DFT results

r2SCAN run on CaAg4Zn2 (I4/mmm) finished: density of states within about 0.2 eV of the Fermi energy = 0.327 states/eV per atom
LDA run on BiCuSr (#187) finished: density of states within about 0.2 eV of the Fermi energy = 0.270 states/eV per atom, Fermi-surface average of vF = 3.837 10⁵ m/s
r2SCAN+SOC run on AsLa2Te (#166), (11-20) face, 11.0 Å thick film finished: density of states within about 0.2 eV of the Fermi energy = 0.459 states/eV per atom
r2SCAN run on PtRhScY (#99), (110) face, 7.0 Å thick film (remark: doubtful) finished: density of states within about 0.2 eV of the Fermi energy = 0.654 states/eV per atom
r2SCAN run on AlCo2NiPt2, thin (110)-oriented layer, ~8 Å thick, outermost Al replaced by B (remark: doubtful: this method may have relaxed the cell to another structure than the given one) finished: density of states within about 0.2 eV of the Fermi energy = 0.716 states/eV per atom, spin polarization near EF = -36.19 %
mBEEF run on SeTi2 (#12), (100) face, 13.7 Å thick film finished: density of states within about 0.2 eV of the Fermi energy = 0.938 states/eV per atom
vdW-DF-cx run on AsYZr (#129), (100) face, 6.1 Å thick film finished: density of states within about 0.2 eV of the Fermi energy = 1.218 states/eV per atom
HSE06 run on Pt3Sn2 (#62), (110) face, 8.9 Å thick film finished: density of states within about 0.2 eV of the Fermi energy = 0.367 states/eV per atom